Computed values

crystal	system	theory	remark	result
(Ca, Sn)-codoped w-GaN with Ca on 12.5% and Sn on 12.5% of cation sites	σ = 0, Ga36Ca6Sn6N48 SQS (one configuration), lowest path found for P reversal of 48 f.u., no constraint on the path	PBEsol	not checked against measurements	switching barrier 77.4 meV per formula unit
polar orthorhombic (Pca21) Hf0.5Zr0.5O2 with Zn on 6.25% of the cation sites and W on 6.25% of the cation sites	stress-free, one quasi-random Hf14Zr14Zn2W2O64 cell, lowest unconstrained path found for polarization reversal in 32 formula units	LDA	not checked against measurements	switching barrier 24.0 meV per formula unit
ZrO2:Sn (Pca2₁, Sn on 6.25% of cation sites)	(001) layer under equibiaxial strain of -2%, one Zr30Sn2O64 special quasi-random cell, domain-wall-free switching through Pbcm with oxygen displaced across the cation layers	r2SCAN	not checked against measurements	switching barrier 130.4 meV per formula unit; energy of the reversed state relative to the start, with the dopants left in place 0.2 meV per formula unit; spontaneous polarization (half the charge switched along c) 66.9 μC/cm²
Pca21 ZrO2 with S replacing 6.25% of the anions	unstressed, Zr32O60S4 simulation cell, polarization switching of 32 f.u. along the lowest unconstrained path identified	HSE06 on r2SCAN+rVV10 geometries	not checked against measurements	switching barrier 25.8 meV per formula unit
polar orthorhombic (Pca21) Hf0.5Zr0.5O2 with Ba on 3.12% of the cation sites and compensating vacancies on 1.56% of the O sites	(111) film at 0% biaxial strain, one quasi-random Zr16Hf15BaO63 cell, uniform polarization reversal through the tetragonal structure	HSE06 on r2SCAN+rVV10 geometries	not checked against measurements	switching barrier 61.3 meV per formula unit
polar orthorhombic (Pca21) ZrO2 with Nd on 6.25% of the cation sites and compensating vacancies on 1.56% of the O sites	(001) film at 0% biaxial strain, one quasi-random Zr30Nd2O63 cell, uniform polarization reversal through the tetragonal structure	r2SCAN	not checked against measurements	switching barrier 37.8 meV per formula unit; energy of the reversed state relative to the start, with the dopants left in place 28.6 meV per formula unit; spontaneous polarization (half the charge switched along c) 44.7 μC/cm²
polar Pca2₁ phase of ZrO2 with 3.12 cat.% La and Cl on 1.56% of anion sites	σ = 0, Zr31LaO63Cl SQS (one configuration), lowest path found for P reversal of 32 f.u., no constraint on the path	PBEsol	not checked against measurements; the saddle is unconfirmed	switching barrier 45.8 meV per formula unit
(Be, Ti)-codoped w-GaN with Be on 16.7% and Ti on 16.7% of cation sites	σ = 0, Ga32Be8Ti8N48 SQS (one configuration), lowest path found for P reversal of 48 f.u., no constraint on the path	HSE06 on r2SCAN+rVV10 geometries	not checked against measurements	switching barrier 85.0 meV per formula unit
wurtzite Zn0.67Mg0.33O with Si on 2.08% of the cation sites and compensating vacancies on 2.08% of the cation sites	stress-free, one quasi-random Zn30Mg16SiO48 cell, lowest unconstrained path found for polarization reversal in 48 formula units	r2SCAN+rVV10	not checked against measurements	switching barrier 36.8 meV per formula unit
Hf0.5Zr0.5O2:Sn (Pca2₁, Sn on 6.25% of cation sites)	(001) film, 0% biaxial strain, Hf15Zr15Sn2O64 SQS cell, homogeneous polarization switching with polar and spacer layers interchanged	r2SCAN+rVV10	not checked against measurements	switching barrier 60.3 meV per formula unit; energy of the reversed state relative to the start, with the dopants left in place 0.1 meV per formula unit; spontaneous polarization (half the charge switched along c) 52.1 μC/cm²
(In, Gd)-codoped w-AlN with In on 16.7% and Gd on 16.7% of cation sites	σ = 0, Al32In8Gd8N48 SQS (one configuration), lowest path found for P reversal of 48 f.u., no constraint on the path	r2SCAN	not checked against measurements	switching barrier 58.1 meV per formula unit
Hf-doped wurtzite ZnO with Hf on 2.08% of cation sites and charge-compensating vacancies on 2.08% of cation sites	stress-free, one Zn46HfO48 SQS, homogeneous ferroelectric reversal along the path through the layered-hexagonal nonpolar reference	r2SCAN	not checked against measurements	switching barrier 86.6 meV per formula unit; energy of the reversed state relative to the start, with the dopants left in place 0.0 meV per formula unit; spontaneous polarization (half the charge switched along c) 79.8 μC/cm²
polar o-ZrO2 with 3.12% of the cations replaced by Zn and 1.56% of the O sites left vacant as compensation	(111) film, -2% biaxial strain, Zr31ZnO63 SQS cell, homogeneous polarization switching with polar and spacer layers interchanged	PBEsol	not checked against measurements	switching barrier 36.0 meV per formula unit; energy of the reversed state relative to the start, with the dopants left in place 27.3 meV per formula unit; spontaneous polarization (half the charge switched along c) 53.1 μC/cm²
polar orthorhombic (Pca21) HfO2 with La on 6.25% of the cation sites and compensating vacancies on 1.56% of the O sites	(001) film at -1% biaxial strain, one quasi-random Hf30La2O63 cell, uniform polarization reversal through the tetragonal structure	PBEsol	not checked against measurements; the tetragonal structure is distorted	switching barrier 68.6 meV per formula unit; energy of the reversed state relative to the start, with the dopants left in place 43.3 meV per formula unit; spontaneous polarization (half the charge switched along c) 50.4 μC/cm²
wurtzite GaN with In on 8.33% of the cation sites	(0001) film at 0% biaxial strain, one quasi-random Ga44In4N48 cell, uniform polarization reversal through the layered hexagonal structure	LDA	not checked against measurements	switching barrier 570.0 meV per formula unit; energy of the reversed state relative to the start, with the dopants left in place 0.0 meV per formula unit; spontaneous polarization (half the charge switched along c) 133.8 μC/cm²
wurtzite ZnO with Co on 16.7% of the cation sites	stress-free, one quasi-random Zn40Co8O48 cell, lowest unconstrained path found for polarization reversal in 48 formula units	LDA	not checked against measurements; a structure has almost no gap, so the k-mesh may be too coarse	switching barrier 66.3 meV per formula unit